DFT results

formula	space group	theory	remark	largest atomic moment [μB]	magnetisation [T]	lead of parallel spins over the best other order [meV per magnetic atom]
Cs5Fe4S9	C2/m	r2SCAN meta-GGA	-	3.27	0.02	-574
Co3Sr4O9	Imm2	r2SCAN+U	the magnetic order is undecided	2.52	0.06	-3